Q: What does r2SCAN meta-GGA give for a (116)-oriented surface of Mn₃Al₅ (space group I4/mmm, No. 139)?
A: The surface energy per unit area is 1.49 J/m².

Q: What does r2SCAN meta-GGA give for the (10-10) surface of Cs4PrDy2BiSeS7 (space group P3m1)?
A: The surface energy per unit area is 0.41 J/m².

Task: estimate the r2SCAN meta-GGA result for a (001)-oriented surface of Ag₅InSn (space group C2/c, No. 15).
Answer: surface energy per unit area 0.82 J/m²

Q: What does r2SCAN meta-GGA give for a (110)-oriented surface of half-Heusler ScPdBi (space group F4̄3m, No. 216)?
A: The surface energy per unit area is 1.13 J/m².

Task: estimate the r2SCAN meta-GGA result for the (10-1) surface of GeSiB2As4O13 (space group P1) (remark: may be polar).
Answer: surface energy per unit area 0.60 J/m²

Q: What does r2SCAN+rVV10 give for a (001)-oriented surface of HfSn₂S₄ (space group C2/m, No. 12)?
A: The surface energy per unit area is 0.16 J/m².

Q: What does r2SCAN+rVV10 give for a (001)-oriented surface of K₂ZnV₂O₇ (space group P4₂/mnm, No. 136) (remark: may be polar)?
A: The surface energy per unit area is 1.39 J/m².

Q: What does r2SCAN meta-GGA give for a (403̄)-oriented surface of Ga₄NbO₈ (space group C2/m, No. 12)?
A: The surface energy per unit area is 0.94 J/m².

Q: What does r2SCAN meta-GGA give for the (112) surface of MnCoZn2 (space group Immm)?
A: The surface energy per unit area is 1.61 J/m².

Task: estimate the r2SCAN meta-GGA result for a (011̄2)-oriented surface of Ta₂VMn₃ (space group P3̄m1, No. 164) (no spin).
Answer: surface energy per unit area 3.28 J/m²

Task: estimate the r2SCAN meta-GGA result for the (21-30) surface of SrCo2Ga3Al6 (space group P6/mmm) (no spin).
Answer: surface energy per unit area 1.39 J/m²

Q: What does r2SCAN+rVV10 give for a (010)-oriented surface of YAlSe₂S (space group Pnma, No. 62)?
A: The surface energy per unit area is 0.79 J/m².